Computed values

compound, case, method, remark, result
AlI adsorbate on the IrAl(110) slab with mixed Al–Ir termination and a pre-existing Cl adlayer of 7.8 atoms/nm², supercell area of 1.02 nm², r2SCAN+rVV10//rev-vdW-DF2, "the same calculation in rev-vdW-DF2 missed its lab check on clean surfaces; the layer rearranges into a higher form than its reference, and a lower one may exist", adsorption energy E_ads (negative = bound) -3.73 eV; coverage-induced change in adsorption energy from the clean surface (positive if weaker) 0.26 eV
a single Co adatom on Mo(110) under 1.5% of biaxial tension, -, RPBE, not checked against measurements; functionals disagree on its spin, "Ed (hopping, easiest direction) 0.438 eV"
regular O atom near the interface of Al2O3 on As-terminated In0.5Ga0.5As(001), "1.5 Å into the amorphous Al2O3 from interface 1, the upper As-terminated (001) face of In0.5Ga0.5As against Al2O3, total charge +1, reaction: H in a bond of the channel → H on the interface's O", r2SCAN + harmonic transition-state theory, "one path at one site in one model; an end point may not be fully relaxed; more than one step, with one saddle converged; only H's modes are counted; no tunnelling; not checked against measurements", KIE (kH/kD) of the reverse reaction at 125 °C 4.5; KIE (kH/kD) of the reverse reaction at 400 °C 2.5
zinc-blende ZnSe, "point defect Pb_Zn, total spin moment of 0 μB in the +2 charge state and 1 μB in the +1 charge state", HISS, "such barriers missed their lab check, and real ones can be far lower", electron capture barrier from Marcus theory (initial charge state +2) 1.65 eV; classical hole capture barrier at charge +1 from the configuration coordinate diagram 0.04 eV; Marcus barrier for hole capture in charge state +1 0.02 eV